Calculated properties

Task: estimate the r2SCAN meta-GGA result for the (113) surface plane of calcium aluminum selenide CaAl2Se4 (Fddd, orthorhombic).
Answer: E_surf 0.45 J/m²

Q: What does DFT (PBEsol) give for interstitial cobalt in zirconium nitride Zr5N2 (C2/c, monoclinic)?
A: The Co–host binding energy for a single guest atom is -0.77 eV, the change in cell volume induced by one extra cobalt atom is 11.6 Å³ and the total magnetic moment of the cell with one extra Co atom relative to the pristine cell is 0.00 μ_B.

Task: estimate the r2SCAN meta-GGA result for the (10-11) surface of Ca2Fe2Ni15 (R-3m) (remark: on (10−11), next to Ca and Ni).
Answer: DFT-r2SCAN reaction barrier for H2O dissociation from the adsorbed molecular precursor 0.30 eV and transition-state energy E_TS for dissociative adsorption of H2O (r²SCAN) -0.564 eV

Q: What does r2SCANh give for Ag16TiSi7S24 (P1, triclinic)?
A: The formation energy from the elements is -0.54 eV per atom.

Q: What does r2SCAN meta-GGA give for the (10-10) surface plane of cobalt gallium germanide Co2Ga2Ge (P-3m1, trigonal) (NM calculation)?
A: The work function φ is 4.68 eV.

Q: What does r2SCAN meta-GGA give for Si2(CN2)N2 (Aea2, orthorhombic)?
A: The electronic contribution to the dielectric constant from r2SCAN is 3.35.

Task: estimate the HSE06+D3 result for the silver cadmium aluminum telluride AgCdAlTe3 (Cc, monoclinic).
Answer: mean atomic volume 30.6 Å^3/atom

Task: estimate the r2SCAN+rVV10 result for K5P3O10 (C2/c, monoclinic).
Answer: formation energy from the elements -2.48 eV per atom